First-principles data

rhombohedral B4C, substitutional Al on the C site (Al_{C}), crystallographic site 3a located at 0, 0, 0 by r2SCAN with HSE06 band edges -> zero phonon line (hole capture at charge -1) 2.04 eV, relaxation energy (hole capture at charge -1) 0.20 eV, mean phonon energy (hole capture at charge -1) 77 meV, classical barrier to nonradiative capture (hole capture at charge -1) 4.33 eV, emission peak if radiative (hole capture at charge -1) 1.84 eV, emission width at 300 K (hole capture at charge -1) 0.30 eV
RbOH·H2O (Cmc21), substitutional Sr on the Rb site (Sr_{Rb}), at the defect's most favorable μ limit by r2SCAN with HSE06 band edges -> formation energy with Fermi level in mid gap 0.58 eV
KNbS2(10-10) slab (P63/mmc), outermost layer S, subsurface KNb by DFT-r2SCAN -> work function 3.25 eV
Cd3O2S (Cc) by r2SCAN with HSE06 band edges -> n type limit below conduction band -2.17 eV
SrMoN3 (P1), vacant Sr site (Va_{Sr}), 1a site (0.06, 0.54, 0.47), in equilibrium with the host's decomposition products by r2SCAN with HSE06 band edges (remark: further charges may be stable) -> formation energy with Fermi level at valence band top (charge -1) 3.50 eV, formation energy with Fermi level at valence band top (charge -2) 4.54 eV
YB3O6 (Ibam), substitutional vanadium on the Y site by r2SCAN with HSE06 band edges -> unpaired electrons (charge +2) 0.00, unpaired electrons (charge +1) 1, unpaired electrons (charge 0) 2, unpaired electrons (charge -1) 3
α-VO(TeO3) (P21/c), (010) facet, outermost layer O, subsurface V, Te and O, from the bulk band edges by r2SCAN+U -> electron affinity 5.24 eV
MgCdZn2Te4 (I-42m), vacant Te site (Va_{Te}), at the defect's most favorable μ limit by r2SCAN+rVV10 with HSE06 band edges -> formation energy with Fermi level in mid gap 2.04 eV
BeSiAsP(010) slab (Cc), outermost layer BeP, subsurface SiAs, from the bulk band edges by DFT-r2SCAN -> electron affinity 4.21 eV
PbUO4 (Pbcm), U vacancy by r2SCAN with HSE06 band edges -> zero phonon line (electron capture at charge -2) 1.77 eV, relaxation energy (electron capture at charge -2) 1.07 eV, mean phonon energy (electron capture at charge -2) 40 meV, lower bound on the Huang Rhys factor (electron capture at charge -2) 26.4, classical barrier to nonradiative capture (electron capture at charge -2) 0.12 eV, emission peak if radiative (electron capture at charge -2) 0.70 eV
Ca2GeO4 (Pnma), Al on Ge's site by r2SCAN with HSE06 band edges (remark: further charges may be stable) -> emission width at 300 K (electron capture at charge 0) 0.71 eV
tetragonal GdNbO4(001) slab, outermost layer 2 O, subsurface GdNb by DFT-r2SCAN -> surface energy 0.96 J/m2